DFT results

Calculations on Cu on the Zn site (CuZn) (site 2 of 2) in HZn2BO4 in P21 (substituted fraction x = 1/8) with HSE06 hybrid DFT yield a substitutional energy of 2.1 eV.

Calculations on a two-dimensional structure of SiBiTe3 in R-3 (2 monolayers) with HSE06+D3 yield an average nearest-neighbor distance of 2.599 Å, a z_max − z_min of the atomic positions of 11.32 Å and an average spacing between adjacent layers of 7.359 Å.

With DFT (PBEsol), we obtain for a Hf2Nb3C2N3(100) slab in C2/m (thickness t = 13.8 Å) a N(E) within ~0.2 eV of EF of 0.487 states/eV per atom.

With r²SCAN+rVV10, we obtain for a two-dimensional structure of Pt2Se3Te in C2/m (1-layer slab) an ionization potential (IP) of 5.4 eV.

Calculations on Au on the Pt site (AuPt) (next to 8 Pt and 4 Sc) in ScPt5Pd2 in C2/m (substituted fraction x = 1/20) with HSE12s yield a N(E) within ~0.4 eV of EF of 0.683 states/eV per atom.

With BLYP, we obtain for a RhCu5(101) slab in P4/mmm (thickness t = 10.0 Å) an E_vac − EF of 4.2 eV.

Calculations on As on the C site (AsC) in AgBC4N4 in P-43m (substituted fraction x = 1/16) with DD-RSH-CAM (remark: doubtful: a hybrid seldom loses a moment, so this one has probably kept a false state from its start) yield a computed max. energy gap near EF of 3.928 eV, a computed electronic gap between occupied and empty levels of 0.000 eV, a net μ_spin per cell of 0.000 μB and a largest local magnetic moment (spin contribution) of 0.306 μB.

With PET-OMAD-S (machine-learned potential), we obtain for CaMg6Zn6 in P6/mmm a cell volume per atom of 18 Å3/atom.

With r2SCAN meta-GGA, we obtain for a neutral Mn-on-Al antisite (MnAl) in Al2MnWO8 in Cmmm (periodic cell with 48 atoms) a net μ_spin per cell of 16 μB and a largest local magnetic moment (spin contribution) of 3.212 μB.

With rev-vdW-DF2, we obtain for Mg5Rh6Sn in Cmmm a computed VBM–CBM gap of 0.0 eV.

Calculations on In on the Sc site (InSc) (8-fold site) in Sc5Si3 in P63/mcm (substituted fraction x = 1/30) with HSE06 hybrid DFT yield a substitutional energy of 1.9 eV.

With r²SCAN+rVV10, we obtain for Mn on the Pt site (MnPt) (site 1 of 2) in Pt2Al in Pnma (substituted fraction x = 1/16) (remark: doubtful: it includes the strain energy of another functional's geometry) a substitutional energy of -0.2 eV.